First-principles data

DFT-PBE run on MnCo₂B [#62] finished: magnetic moment = 1.27 μB per atom
DFT-r2SCAN run on Co3Ga [Pm-3m] finished: density = 8.82 g/cm³, energy above competing phases = 104 meV/atom, cohesive energy = 4.25 eV/atom, states at Fermi level = 1.11 per eV per atom
r2SCAN+U run on FrFeF₆ [#148] (remark: the magnetic order is undecided) finished: largest atomic moment = 2.52 μB, magnetisation = 0.00 T, lead of parallel spins over the best other order = 0.0 meV per magnetic atom
DFT-r2SCAN run on cesium tetrafluoroaurate(III) (CsAuF₄) [#127] finished: density = 5.22 g/cm³, energy above competing phases = 13 meV/atom, cohesive energy = 3.22 eV/atom